Within r2SCAN, the point defect Cl_P in zinc blende InP (charge q = 0, off-site relaxation of Cl, quasi-interstitial beside the vacant site) is found to have a displacement of Cl from the lattice site of 1.09 Å.